Computed values

r²SCAN gives antimony-121 Mössbauer spectra of Ca$_2$SnSbN (P4/mmm, tetragonal) an isomer shift against InSb (Sb) of 0.00 mm/s, a quadrupole coupling (Sb) of 9.44 mm/s, a field gradient Vzz (Sb) of -21.5 ×10²¹ V/m² and a field gradient's asymmetry (Sb) of 0.00.